{"formula": "rubidium bismuth uranium sulfide Rb3Bi3US8", "sg": "R-3m", "xc": "r2SCAN+rVV10", "⟨V_Bader⟩(Rb) [Å3]": 28.2, "⟨V_Bader⟩(Bi) [Å3]": 22.2, "⟨V_Bader⟩(U) [Å3]": 19.8, "⟨V_Bader⟩(S) [Å3]": 32.6}
{"formula": "intermetallic Ce6Ru2Hg", "sg": "C2/m", "xc": "r2SCAN", "N(EF) with SOC [per eV per atom]": 1.64}